DFT results

a Si vacancy with added 2 H near the interface of HfO2/SiO2 on Si(001), 3.0 Å into the Si from interface 1, the upper (001) face of Si against SiO2 / HSE (remark: one site in one model; not checked against measurements) / binding energy (positive if bound) relative to 2 separate atoms of interstitial H 6.5 Å into the Si (Fermi level at the CBM of Si): 3.88 eV